Calculated properties

HSE06 run on Rb2CuF5 (space group P4/mmm), neutral F vacancy (5-fold site), 32-atom cell (remark: doubtful) finished: calculated widest gap near the Fermi level = 2.022 eV
HSE06 run on Ga9Ir2 (space group No. 7), gallium-site germanium (GeGa) (site 4 of 9), 1 out of 36 (remark: doubtful: it includes the strain energy of another functional's geometry) finished: substitution energy = 0.38 eV
GGA-PBEsol run on Ga3N2P (space group No. 156), (11-20) surface, thickness t = 5.1 Å finished: ionization energy = 5.23 eV
PET-OMAD-S (machine-learned potential) run on CdAlSbSe (space group R3m) finished: volume = 28.5 Å³/atom
SevenNet-0 (machine-learned potential) run on Hf2NiSi2 (space group No. 12), (010) surface, thickness t = 7.7 Å finished: surface energy = 2.03 J/m2
mBEEF run on In3PdPt12 (space group No. 123), neutral palladium-on-indium antisite (PdIn) (site 2 of 2), relative to the pure elements, supercell of 32 atoms (remark: doubtful: it includes the strain energy of another functional's geometry) finished: defect formation energy = 1.60 eV
HSEsol run on Co4GeMn4Sn3Ti4 (space group No. 215) finished: calculated band gap = 0.98 eV
HISS+SOC run on NiRuSi2Sr (space group No. 119), (100) surface, thickness t = 6.0 Å finished: density of states within about 0.2 eV of the Fermi level = 0.315 states/eV per atom
GGA-PBEsol run on CaCuO2 (space group No. 123), oxygen-site chlorine (ClO), 1 out of 16 finished: density of states within about 0.4 eV of the Fermi level = 0.165 states/eV per atom
r²SCAN run on Nb4S3Se3 (space group No. 6) finished: calculated band gap = 0.00 eV
GGA-PBEsol run on Ni2InO4 (space group I41/amd), H substituting for O, 1 in 16 finished: lattice constant a = 5.956 Å, lattice constant c = 8.480 Å, mean distance from the doped site to its 4 nearest neighbours = 1.967 Å, change in volume per atom = -0.503 %
M06-HF run on Pb5SSe3Te (space group No. 8) finished: calculated widest gap near the Fermi level = 5.475 eV, calculated gap between filled and empty levels = 5.475 eV
HSE06 run on In2SnGeTe4 (space group P2/m), Sb substituting for Ge, 1 in 4 finished: density of states within about 0.4 eV of the Fermi level = 0.345 states/eV per atom
HSE06 run on MgCd4Se5 (space group Cm), (010) surface, 6.4 Å film finished: ionization energy = 6.26 eV
HISS run on CaLa2Pd2 (space group P4/mbm), (101) surface, 12.7 Å film finished: calculated band gap = 0.00 eV
r²SCAN run on CaHgSn (space group No. 186), (11-20) surface, thickness t = 9.6 Å finished: ionization energy = 3.61 eV